formula; space group; method; result
RbNaNp2Br8; P-1; r²SCAN+rVV10; "minimum Np–Br interatomic distance 2.84 Å; minimum Na–Br interatomic distance 2.89 Å; minimum Rb–Br interatomic distance 3.25 Å"
C15H12N2O2; P-1, #2; r²SCAN+rVV10; V/N 9.4 Å3/atom
barium actinium neptunium oxide BaAcNpO6; P-31c, #163; r2SCAN meta-GGA; valence-band separation Ev1 − Ev2 0.13 eV
intermetallic YZr2Rh3; P4/mmm, #123; r2SCAN meta-GGA; V/N 18.6 Å3/atom
K2NaPdF6; I4/mmm; HSE06 hybrid DFT; calculated band-gap energy 2.69 eV
HgAgBr2Cl; P2_1/m, #11; r²SCAN+rVV10; formation energy from the elements -0.54 eV/atom
AcCdIO6; P312; r2SCAN meta-GGA; "magnitude of e²qQ/h at the I site 9.21 MHz; maximum iodine nuclear quadrupole resonance (NQR) frequency 2.76 MHz; main component Vzz of the EFG tensor at O 14.0 ×10²¹ V/m²; quadrupole asymmetry parameter for oxygen 0.32; magnitude of e²qQ/h at the O site 8.69 MHz; maximum oxygen nuclear quadrupole resonance (NQR) frequency 2.56 MHz"
CoBa2Si2O7; C2/c, #15; r²SCAN+U; "mean Bader basin volume V_Bader of Ba 24.8 Å^3; mean Bader basin volume V_Bader of Co 11.3 Å^3; mean Bader basin volume V_Bader of Si 2.9 Å^3; mean Bader basin volume V_Bader of O 16.2 Å^3"
cesium zinc thallium antimonide CsZn2TlSb2; P-3m1, #164; r²SCAN+rVV10 shifted to the HSE06 gap; "calculated offset of the absorption onset above the band gap 0.50 eV; threshold energy for direct absorption of 10 per micrometer 1.70 eV; 589 nm absorption coefficient due to k-conserving transitions 31 per μm; theoretical maximum power conversion efficiency of a 0.5 μm thick solar cell from direct absorption 15.4 %"
TaNbCo2; P21/m; r2SCAN meta-GGA; formation energy from the elements -0.10 eV/atom
Ba3SrBi2S; Immm; r²SCAN shifted to the HSE06 gap + SOC; "refractive index along the a axis at 589 nm 3.20; index of refraction for b-polarized light (589 nm) 3.28; c-axis refractive index at 589 nm 3.46"
W2FePt; I4/mmm; r2SCAN meta-GGA; "mean Bader effective charge QB of W 0.51 e; mean Bader effective charge QB of Fe 0.29 e; mean Bader effective charge QB of Pt -1.30 e"
lithium iridium antimonide LiIrSb; P4/nmm, #129; r2SCAN meta-GGA; "occupation n_5d per Ir atom 8.2; occupied Ir 5d band center relative to the Fermi level -3.21 eV; occupation n_5s per Sb atom 1.6; occupied Sb 5s band center relative to the Fermi level -10.13 eV; occupation n_5p per Sb atom 3.6; occupied Sb 5p band center relative to the Fermi level -3.97 eV"
Pb4O9P2; P2_1/c, #14; r2SCAN meta-GGA; effective mass of electrons 1.00 m_0
intermetallic Ca2Zn6Al; P-3m1, #164; r2SCAN meta-GGA; DOS(EF) 0.37 per eV per atom
hafnium rhodium nitride Hf3RhN; Cmcm, #63; r2SCAN meta-GGA; "CIE L* 77; colour parameter a* -1; CIELAB yellow-blue coordinate b* 8; colour coordinate C* (CIELAB) 8"